Compound & Space group & Method & Average distance between Zr and its 14 nearest neighbours [Å] \\
\hline
orthorhombic Zr$_{2}$TiV$_{6}$Mn$_{3}$ & #71 & DFT (r2SCAN) & 2.844 \\